AlBNAs in R3m | DFT-LDA (remark: doubtful: the gap is so narrow that the bands may be inverted) | average electron effective mass 0.33 m0
Cu$_{6}$NBr$_{3}$ in Fm$\bar{3}$m | GGA-PBEsol (remark: doubtful: the gap is so narrow that the bands may be inverted) | average electron effective mass 0.28 m0
TiO$_{2}$ in P3$_{2}$21 | LDA+U | average electron effective mass 1.40 m0 [measured: TiO2 (anatase, I41/amd): electron mass 1 m_e (single crystal)]
SrAl2SnO6 in I-42m | LAK | average electron effective mass 0.39 m0
ScInAl$_{2}$O$_{6}$ in R3, uniaxial [0001] strain of -3% | GGA-PBE | average electron effective mass 0.40 m0
ordered W$_{0.5}$Mo$_{0.5}$S$_{0.5}$Se$_{1.5}$ in Cm, ε$_{biax}$ = -0.8% in the (100) plane | PBE+D3(BJ) (remark: doubtful) | average electron effective mass 0.50 m0
Mg2Zn3O5 in Imm2 | mBJ | average electron effective mass 0.40 m0
Na$_{2}$PtO$_{6}$ in R$\bar{3}$ | GGA-PBE (remark: doubtful) | average electron effective mass 0.91 m0
GeSiN$_{2}$O in Cm, uniaxial strain ∥ [010]: +3%, transverse dimensions constant | DFT-LDA | average electron effective mass 0.56 m0
Ga$_{4}$Al$_{2}$P$_{3}$As$_{3}$ in P3m1 | GGA-PBE | average electron effective mass 0.12 m0
Ba$_{2}$ZrSnO$_{6}$ in P4/mmm, uniaxial [100] strain of +1% | GGA-PBEsol | average electron effective mass 0.31 m0
3C-SiC, biaxially strained by +3% in the (111) plane, cell otherwise fixed | GGA-PBE | average electron effective mass 0.30 m0 [measured: unstrained SiC (zincblende, F-43m): electron mass 0.31 m_e]
ordered Ga$_{0.5}$Al$_{0.5}$P in P3m1, ε$_{biax}$ = +2.4% in the (11$\bar{2}$0) plane | GGA-PBE (remark: doubtful) | average electron effective mass 0.30 m0
ordered SrSe$_{0.25}$S$_{0.75}$ in Pm$\bar{3}$m | GGA-PBE | average electron effective mass 0.40 m0
MoSe$_{2}$, sheet, biaxial strain ε$_{∥}$ = +1.5% | GGA-PBEsol | average electron effective mass 0.48 m0
ordered Mg$_{0.5}$Cd$_{0.5}$GeO$_{2}$ in P4mm | rev-vdW-DF2 | average electron effective mass 0.72 m0
ordered Se$_{1.5}$S$_{5.5}$As in P$\bar{1}$, uniaxial [001] strain of -1.6% | PBE+D3(BJ) (remark: doubtful) | average electron effective mass 0.50 m0
ordered Hf$_{0.25}$Ti$_{0.75}$O$_{2}$ in Cm, ε$_{biax}$ = +1.2% in the (001) plane | GGA-PBE | average electron effective mass 0.71 m0
NaLuTi$_{2}$O$_{6}$ in Amm2, at 7.5 gigapascals | r2SCAN+rVV10 (remark: doubtful: the k-points may have missed a band edge, or a crossing of bands) | average electron effective mass 1.41 m0
ordered W$_{0.5}$Mo$_{0.5}$O$_{3}$ in P2$_{1}$, uniaxial [100] strain of +2.25% | GGA-PBEsol (remark: doubtful: the cells may differ in a second way, such as a distortion that only some of them made, so their differences needn't come from the stated change) | average electron effective mass 0.42 m0
SiO$_{2}$ in Pna2$_{1}$, uniaxial [001] strain of +3.6% | GGA-PBEsol | average electron effective mass 0.54 m0 [measured: SiO2 (amorphous): electron mass 0.5 m_e (film, tunnelling effective mass, thermally grown thin oxide, Fowler-Nordheim tunnelling)]
orthorhombic GdScO$_{3}$, uniaxial [010] strain of -0.8% | GGA-PBEsol | average electron effective mass 3.37 m0
Li$_{2}$GeWO$_{6}$ in P4/m | PBE+U | average electron effective mass 0.36 m0
ordered Mg$_{0.5}$Hg$_{0.5}$Al$_{2}$O$_{4}$ in F$\bar{4}$3m | DFT-LDA | average electron effective mass 0.30 m0
CsH2PO4 in P21/m, +1.5% biaxial strain in the (001) plane, other dimensions held | GGA-PBE | average electron effective mass 0.49 m0
Ag$_{2}$SeBr$_{6}$ in Fm$\bar{3}$m | GGA-PBEsol | average electron effective mass 0.24 m0
Ga3P2N in Cc | GGA-PBEsol | average electron effective mass 0.12 m0
ferroelectric LiNbO$_{3}$, ε$_{biax}$ = +0.75% in the (0001) plane | RPBE (remark: doubtful) | average electron effective mass 1.22 m0
h-BN in P63/mmc | MS2 | average electron effective mass 0.55 m0
ordered Ge$_{0.2}$Si$_{0.8}$ in R3m, ε$_{biax}$ = -1% in the (10$\bar{1}$0) plane | GGA-PBEsol | average electron effective mass 0.28 m0
cubic perovskite CaSnO3 in Pm-3m | GGA-PBE | average electron effective mass 0.20 m0
Sc4InN5 in C2/m | r2SCAN meta-GGA | average electron effective mass 0.42 m0